Calculated properties

* Fr2TeS2(110) (space group Cmc21), 19.2 Å thick film: DFT (r2SCAN) surface energy γ 0.17 J m-2
* HfTa4Sb4 (space group I4/m): DFT (r2SCAN) enthalpy of formation -0.20 eV atom⁻¹
* MgB4 (space group Pnma), point defect Ni_B (4-fold site), 1/32 substitution: TASK computed energy gap between occupied and unoccupied states 0.000 eV
* epsilon-FeSi, point defect Al_Si, 1/16 substitution: DFT (r2SCAN) (remark: doubtful: the moment doesn't fit the electron count, so bands are partly filled on this k-mesh) computed energy gap between occupied and unoccupied states 0.000 eV